First-principles data

HSE06 run on KAlF₄ (potassium tetrafluoroaluminate) in P4/mbm finished: calculated band gap = 9.54 eV